With PBEsol, we obtain for orthorhombic Pd4V3Ta [Pmm2] an E_f of -0.2 eV per atom.